Computed values

Crystal; Symmetry; System; Functional; Remark; Result
LaCu2Pt3 intermetallic; Cmmm; -; r2SCAN; -; mean separation ⟨d⟩ between platinum and its 6 closest neighbors 2.664 angstrom
InGa2ScN4; P3m1; (11-20) surface, 6.7 Å film; PBEsol; -; "average nearest-neighbor distance ⟨dNN⟩ 1.945 angstrom; geometric slab thickness excluding atomic radii 5.403 angstrom; shortest nearest-neighbor distance 1.845 angstrom"
SnSiGe2; P-4m2; -; r2SCAN; -; "shear modulus (VRH average) 46.85 GPa; Young's modulus (Voigt–Reuss–Hill average) 114.0 GPa; Poisson's ratio (Voigt–Reuss–Hill average) 0.217; longitudinal sound velocity vl (polycrystalline) 5.146 km s⁻¹; transverse wave speed cT in a polycrystalline solid 3.094 km s⁻¹; θD^el 349.5 K"
SnSi2Ge3; Cm; Ta substituting for Sn, 1 in 5; PBEsol; -; "total spin magnetic moment of the cell 1 μ_B; largest on-site spin moment 0.536 μ_B"
La2PtAu intermetallic; Amm2; Sr_{La} defect (next to 3 Au and 4 Pt), 25% Sr-doped; PBEsol; -; electronic density of states near the Fermi level (within about 0.4 eV) 0.721 states/eV per atom
MgZn4Te5; R3m; -; PET-OMat-S (machine-learned potential); -; "C44 14.70 GPa; Poisson's ratio (Voigt–Reuss–Hill average) 0.309; longitudinal sound velocity vl (polycrystalline) 3.520 km s⁻¹; transverse wave speed cT in a polycrystalline solid 1.851 km s⁻¹; θD^el 197.2 K"
molybdenum nickel silicide MoNiSi; -; film with its surfaces parallel to the (110) planes, around 10 Å in thickness, indices relative to the ordered structure's axes, outermost Mo exchanged for Nb; PBE; -; net spin moment 0.14 μB per atom
yttrium scandium indium nitride Y2Sc5InN8; Cmmm; Zr_{Y} defect (site 2 of 2), 16.7% Zr-doped; r2SCAN; -; "length of lattice vector a 6.553 angstrom; cell parameter along the b axis 9.213 angstrom; c 6.545 angstrom; ⟨dNN⟩ (dopant site, 6-fold coordination) 2.235 angstrom; per-atom volume change ΔV/V0 -1.052 %"
platinum nickel germanide PtNiGe2; -; film with its surfaces parallel to the (010) planes, roughly 11 angstroms thick, using the ordered phase's crystallographic axes; r2SCAN+SOC; -; electronic density of states near the Fermi level (within about 0.2 eV) 0.356 states/eV per atom
2H-molybdenum disulfide; -; neutral S_{Mo} defect, +1% biaxial (0001) strain, 24-atom supercell, S-rich conditions; LDA; doubtful: it includes the strain energy of another functional's geometry; energy of formation 2.31 eV
CdHgSSe; R3m; (11-20)-oriented surface, 4.2 Å thick film; HSE06; -; electron affinity (EA) 3.68 eV
AlAsGaN; P3m1; -; vdW-DF-cx; -; electronic density of states near the Fermi level (within about 0.4 eV) 0.140 states/eV per atom